Formula & Symmetry & System & Functional & Remark & Result \\
\hline
AlVCl$_4$I$_2$ & C2/m & - & hybrid DFT (HSE06) & doubtful: it includes the strain energy of another functional's geometry & formation energy -1.37 eV atom⁻¹ \\
zinc metasilicate & #38 & - & SevenNet-0 (machine-learned potential) & - & modulus of rigidity (Hill average) 42.96 GPa; Hill-averaged Young's modulus 112.5 GPa; Poisson's ratio (Hill) 0.309; longitudinal wave velocity of the polycrystalline aggregate 6.653 km/s; S-wave velocity of the polycrystalline material 3.497 km/s; elastic-constant Debye temperature T$_D$ 490.5 K \\
Ba$_2$CdO$_3$ & #62 & - & MACE-MPA-0 (machine-learned potential) & - & V/N 19.0 Å^3/atom \\
HfPt$_2$Se$_5$Te & #156 & on the lattice of VPt2Se5Te & DFT-PBEsol & - & density of states within about 0.2 eV of the Fermi energy 0.190 states/eV per atom \\
CoRu$_2$Sb & #225 & +2% biaxial strain in the (111) plane & r²SCAN+rVV10 & - & density of states within about 0.2 eV of the Fermi energy 0.878 states/eV per atom; ⟨v$_F$⟩ 2.628 10⁵ m/s; near-E$_F$ spin polarization -17.89 %; maximum atom-resolved spin moment 2.000 Bohr magnetons; μ$_{orb}$ of the most magnetic element 0.100 Bohr magnetons; elastic strain energy 14.39 meV atom⁻¹ \\
AsGa$_2$Te & #194 & - & hybrid DFT (HSE06) & - & frequency of the lowest Γ-point optical mode (negative values denote imaginary frequencies) 27.49 cm^-1 \\
HfMnNiRh & #216 & - & PBEsol+DMFT & - & maximum PM-phase persistent d-shell moment 3.765 Bohr magnetons; largest instantaneous d-shell magnetic moment 3.882 Bohr magnetons \\
C12H14MnN4O14 & P-1 & at 0.5 GPa & hybrid DFT (HSE06) & - & maximum atom-resolved spin moment 4.187 Bohr magnetons \\
ordered Ta$_{0.5}$Nb$_{0.5}$Pd$_2$ & #65 & -2% biaxial strain in the (001) plane & DFT (r2SCAN) & doubtful & elastic strain energy 18.71 meV atom⁻¹ \\
Pb2ZrSnO6 & Pmm2 & +1% biaxial strain in the (001) plane & DFT (r2SCAN) & - & V/N 14.4 Å^3/atom \\
La$_2$O$_5$Se$_2$Sn$_2$ & #139 & - & DFT (r2SCAN) & - & CBM effective mass 0.18 m0 \\
MoSeSnTe$_3$ & #187 & - & MS-PBEl & doubtful: it includes the strain energy of another functional's geometry & formation energy -0.10 eV atom⁻¹ \\
Co$_6$NiRh & #25 & - & DFT (r2SCAN) & - & density of states within about 0.2 eV of the Fermi energy 0.802 states/eV per atom; near-E$_F$ spin polarization -60.44 %; maximum atom-resolved spin moment 1.910 Bohr magnetons \\
As$_3$Ba$_2$Cu$_3$Sr & #155 & +1% uniaxial strain along [11-20] & DFT (r2SCAN) & - & V/N 24.3 Å^3/atom \\
MnNi$_3$Sc$_2$ & #65 & -0.8% uniaxial strain along [001] & DFT-PBEsol & - & magnetic moment per atom 0.66 μB per atom \\
BaGeLi$_2$O$_4$ & #121 & - & MACE-MPA-0 (machine-learned potential) & - & B$_0$ 78 GPa \\
CsRbNa2SeS & Amm2 & - & HSEsol & - & calculated E$_{gap}$ 2.96 eV \\
NbPt$_2$S$_4$Se$_2$ & #12 & - & r²SCAN+D3(BJ) & - & density of states within about 0.2 eV of the Fermi energy 0.466 states/eV per atom \\
Pb2CPNIBr & Pm & - & DFT (r2SCAN) & - & density ρ 5.467 g/cm3; average nearest-neighbour interatomic distance 2.255 Å; length of lattice vector a 8.714 Å; lattice constant b 4.382 Å; cell parameter along the c axis 10.82 Å; β (conventional cell) 94.31 degrees \\
Cu$_2$F$_6$U & #150 & - & hybrid DFT (HSE06) & - & maximum atom-resolved spin moment 1.693 Bohr magnetons \\
La6SbBi5 & C2/m & -1.5% uniaxial strain along [100] & vdW-DF & - & density of states within about 0.4 eV of the Fermi energy 0.194 states/eV per atom \\
MnU$_2$ & #191 & - & vdW-DF-cx & - & magnetic moment per atom 0.37 μB per atom \\
Ti3Ni2Al & P4/mmm & - & TM & doubtful: it includes the strain energy of another functional's geometry & formation energy -0.34 eV atom⁻¹ \\
As7PS12 & Pm & on the lattice of Sb7PS12 & B3LYP & - & calculated E$_g$ (direct) 1.864 eV \\
GaBiTe2 & P-1 & - & hybrid DFT (HSE06) & - & density of states within about 0.4 eV of the Fermi energy 0.276 states/eV per atom \\
AsCdNSi & #24 & - & hybrid DFT (HSE06) & - & density of states within about 0.2 eV of the Fermi energy 0.011 states/eV per atom \\
Al$_4$Ir$_3$Pt & #229 & - & LAK & doubtful: it includes the strain energy of another functional's geometry & formation energy -1.00 eV atom⁻¹ \\
CoIn$_8$Zr$_2$ & #123 & - & DFT (r2SCAN) & - & B$_0$ 87 GPa \\
Mg$_4$Sr$_3$Y & #123 & - & WC & - & V/N 32.7 Å^3/atom \\
Ti5In & Cmmm & - & PET-MAD-S 1.6 (machine-learned potential) & - & B$_0$ 99 GPa \\
Ti2NbTe4 & C2/m & +2.25% biaxial strain in the (001) plane & DFT (r2SCAN) & - & magnetic moment per atom 0.39 μB per atom \\
caesium hexafluoroosmate(V) & #166 & -0.5% uniaxial strain along [1-100] & hybrid DFT (HSE06) & - & magnetic moment per atom 0.38 μB per atom \\